We ran LAK on r2SCAN geometries on an O atom (bonded to 2 In and 1 Ga at 1.79 to 2.20 Å) in amorphous In-Ga-Zn oxide (In:Ga:Zn = 4:1:1) (defect-free, quenched sample 7) (remark: such values missed their lab check; a learned potential made the glass) and found that its ¹⁷O QCC (C_Q) is 3.71 MHz.
We ran HSE06 on r2SCAN geometries on the O atom (of those within 4 Å) whose 1s level changes most at an O vacancy holding one H (charge -1; with two electrons trapped on metals) in amorphous ternary oxide containing gallium and zinc in a mole ratio of 1 to 2 (remark: such values missed their lab check; a learned potential made the glass; some sites may ionize in a larger cell; some sites include a lasting rearrangement of the glass; most sites are probably less stable than at charge +1) and found that its ¹⁷O NMR quadrupolar coupling magnitude abs(C_Q), averaged over 23 sites is 3.32 MHz, its smallest magnitude of C_Q = e²qQ/h for ¹⁷O among 23 sites is 1.30 MHz, its highest absolute value of C_Q(¹⁷O) across 23 sites is 5.90 MHz, its 1σ scatter of absolute ¹⁷O C_Q values over 23 sites is 1.37 MHz, its mean abs(C_Q) of ¹⁷O bonded to 1 Ga and 2 Zn (7 sites) is 4.61 MHz and its mean abs(C_Q) of ¹⁷O bonded to 1 Ga and 3 Zn (6 sites) is 2.74 MHz.
We ran PBE0-D3(BJ)/SMD//B3LYP-D4 on the aqueous-phase reaction of H2O with SiH2(SiH3)-SiH3 (Si cluster model) that breaks the Si-Si bond (6 further explicit waters, in pure water, an alternative to the lowest path found, associative path) (remark: this method missed its lab check) and found that its largest free energy barrier at 25 °C measured from the reactants or any preceding minimum is 118.0 kJ mol⁻¹.
When the exchange reaction AlH(CH3)Cl(g) + SiH4(g) → AlH2Cl(g) + SiH3CH3(g) is calculated with PW6B95-D3(BJ)//ωB97X-D3(BJ) (remark: not checked against measurements), the enthalpy barrier at 298 K with respect to the free reactants on the singlet potential energy surface is 90.4 kJ mol⁻¹.
We ran r2SCAN+rVV10 on a free-standing (-101) film of 8 cation layers cut from monoclinic (P21/c) ZrO2 (with 4 H2O taken up on each face per 35 Å² cell) (remark: not checked against measurements) and found that its surface stress f along the 5.23 Å cell axis (f > 0 for tension) is 0.62 N/m and its diagonal component of the surface stress tensor perpendicular to the 5.23 Å lattice vector (tension taken as positive) is -0.02 N/m.
When the reaction Co(iPr-dad)2* → Co(CH3CH(CH3)NCHCNCH(CH3)CH3)(iPr-dad)* + H* on Si-terminated CoSi2(111) precovered with 0.7 iPr-dad per nm² (1.49 nm² cell, iPr-dad: 1,4-diisopropyl-1,4-diazabutadiene) is calculated with r2SCAN+rVV10//rev-vdW-DF2 (remark: the same calculation in rev-vdW-DF2 missed its lab check on clean surfaces' barriers; any barrier to entering the layer is left out), the saddle-point energy with respect to the gaseous reactant is -0.16 eV.
When the surface reaction CHCCH(O)CHCCH* + O* ⟶ CHCCHCH(O)CC* + OH* on the Rh(100) slab is calculated with rev-vdW-DF2 (remark: this method missed its lab check), the E_a relative to separately adsorbed reactants is 1.49 eV.
We ran r2SCAN on As on Si's site next to interstitial C in 4H-SiC (P63mc) (4H polytype, charge -1, C1 symmetry, atom: the defect's C, with 1 C, 1 As and 2 Si as neighbours) and found that its on-site force constant along the stiffest axis (all other atoms fixed) is 57.5 eV/Å², its on-site IFC (intermediate axis, other atoms fixed) is 30.2 eV/Å² and its minimum principal value of the onsite force-constant tensor Φ_ii (all other atoms clamped) is 5.19 eV/Å².